Simulation summary

CsIn₃F₆ (Fm-3m)
functional: r2SCAN+rVV10
shear modulus: 23 GPa
modulus of elasticity: 60 GPa

Bi₂(SeO₃)₂(SeO₄) (C2/c)
functional: r2SCAN
electron effective mass m*: 1.35 m0

BeSi₇B₅₅As₇ (P1)
functional: r2SCAN+rVV10 with the gap of HSE06, with independent particles
largest principal refractive index in the long-wavelength limit: 2.86
E_0 (Wemple-DiDomenico model): 6.5 eV

FeCo₄Ir (P4/mmm)
functional: r2SCAN
volumetric mass density: 11.32 g/cm^3
energy above the convex hull of competing phases: 23 meV/atom
cohesive energy (E_coh): 5.17 eV atom⁻¹
density of states at the Fermi level: 0.66 per eV per atom

Tc₂IrN (P-6m2), (0001) slab
functional: r2SCAN
work function Φ: 5.78 eV

(SF3)(BF4) (P31c)
functional: HSE06
calculated band-gap energy: 7.97 eV

CsAuSi₂Br₆ (Pa-3)
functional: r2SCAN
total magnetic moment per atom: 0.00 μB/atom

Tl2MgSnSe4 (I-42m)
functional: r2SCAN+rVV10
volume per atom: 27.5 A^3/atom